Calculated properties

With LAK, we obtain for LiSr2Ge3 [Fddd] (r2SCAN structure, axes a < b < c) (remark: its Fermi surface is small, so slight doping could change this greatly) a ⟨vF⟩ of 2.29 ×10⁵ m/s.